Calculated properties

[MACE-MPA-0 (machine-learned potential)] YGaAl2O6 [R32], R32 order with 0% unlike pairs: total energy with respect to the R32 configuration with 100% unlike-atom pairs = -58.43 meV per atom